Simulation summary

Crystal  System  Method  Remark  Initial-state O 1s binding-energy shift (relative to its element's mean in the defect-free film) [eV]  Initial-state O 1s binding-energy shift (relative to the same atom without the defect) [eV]
InGaZnO4 with an amorphous structure  O atom (bonded to 3 In and 1 Zn; 3.20 Å from the defect) at an O vacancy (charge +2; the missing O was bonded to 1 In, 1 Ga and 1 Zn; nearest metals In at 1.7 Å, Zn at 2.1 Å, Zn at 3.0 Å, Ga at 3.1 Å and Ga at 3.4 Å)  r2SCAN  not checked against measurements; a learned potential made the glass; includes a lasting rearrangement of the glass; without the cell's charged background, about 0.2 eV higher per unit of positive charge; with the core hole its sign may differ  0.14  -0.13